Calculated properties

Crystal  Symmetry  Case  Functional  Remark  Result
a-Si₃N₄ slab terminated by NH₂ (4.3 nm⁻²) and NH (4.3 nm⁻²)  -  reaction [C5H7O2]* + Ru(C6H6)(chd) → [C5H7O2]Ru(C6H6)* + chd (Ru(C6H6)(chd) = (benzene)(1,3-cyclohexadiene)ruthenium) at a full inhibitor layer of acetylacetone (enol) (bound by Hacac + NH2* → C5H7O2* + NH3; 3.4 per nm²), less one molecule per cell,, 1.16 nm² cell  r2SCAN+rVV10  not checked against measurements; from a constrained structure, not a true saddle; its edge-sharing tetrahedra may be unusually reactive; one patch of a glass that a learned potential made; the slab has a lower form; the true top may be higher  transition-state energy (relative to the separated reactants) 2.02 eV; activation barrier (from the adsorbed state) 2.71 eV
HfAl  Cmcm  interstitial Hf  RPBE  the same calculation in r2SCAN missed its lab check on diffusion in compounds; its lowest form is Hf on Al's site plus Al interstitial  migration barrier (along a) 1.47 eV; activation energy of diffusion, formation plus migration (along a, stoichiometric crystal at 300 °C) 5.18 eV; saddle-point energy relative to the unreconstructed defect (along a) 1.10 eV; migration barrier (along c) 1.39 eV; activation energy of diffusion, formation plus migration (along c, stoichiometric crystal at 300 °C) 5.10 eV; migration barrier counted from the lowest metastable state on its path (along c) 1.01 eV
SiCl₄(ads) → SiCl₃(ads) + Cl(ads) on Si-terminated PtSi(011) (axes b < a < c)  -  -  harmonic transition-state theory on RPBE//rev-vdW-DF2  the reactant is unbound in this method, so this means little  log10 of the forward rate constant in s⁻¹ (200 °C) 4.0; log10 of the forward rate constant in s⁻¹ (300 °C) 5.5; log10 of the forward rate constant in s⁻¹ (400 °C) 6.5
SiF(CH₃)₂ on the (110) surface of molybdenum  -  -  rev-vdW-DF2  -  shortest bond from adsorbate C to surface Mo 2.67 Å; shortest bond from adsorbate H to surface Mo 2.17 Å; shortest bond from adsorbate Si to surface Mo 2.57 Å; shortest bond from adsorbate F to surface Mo 2.35 Å; longest C-Si bond length within the adsorbate 1.91 Å; Si-F bond length within the adsorbate 1.72 Å
wurtzite-type CoO(0001) surface with a bridging OH coverage of 5.7 nm⁻² (model of the native oxide of Co)  -  reaction [C5H7O2]* + Ru(EtCp)2 → EtCp* + [C5H7O2]Ru(EtCp)* (Ru(EtCp)2 = bis(ethylcyclopentadienyl)ruthenium) at a full inhibitor layer of acetylacetone (enol) (bound by Hacac + OH* → C5H7O2* + H2O; 2.8 per nm²), 1.40 nm² cell, gas at 10 Pa  transition-state theory on r2SCAN+rVV10  not checked against measurements; a structure isn't fully relaxed; from a constrained structure, not a true saddle; the final products' energy is unknown; with estimated vibrations  log10 of the net rate per site in s⁻¹, ignoring competing reactions (150 °C) -70.0; log10 of the net rate per site in s⁻¹, ignoring competing reactions (250 °C) -56.8; log10 of the net rate per site in s⁻¹, ignoring competing reactions (350 °C) -47.8
OSG network (SiCOH) of composition Si₃₂C₁₆O₄₈H₃₂ whose bridging units are 25% CH₂  -  one He atom, at one cell's lowest site, centred 3.18 Å from the nearest atom of the undisturbed glass, closest contact He to O 3.17 Å  r2SCAN+rVV10  not checked against measurements; the glass is a bond-switching model  solution energy (from the free gas, negative if bound) -0.03 eV; zero-point correction to the solution energy 0.01 eV
wurtzite Ga0.75Sc0.25N with La on 8.33% of the cation sites  -  stress-free, one quasi-random Ga32Sc12La4N48 cell  r2SCAN+rVV10  not checked against measurements  electromechanical coupling kt² 10.4 %
Sc-substituted wurtzite GaN (25% of all cation sites) with neighboring c-plane cation layers filled one by one  -  stress-free, Ga36Sc12N48 cell  LDA  not checked against measurements  static permittivity perpendicular to c (at fixed strain) 10.97; static permittivity along c (at fixed strain) 11.82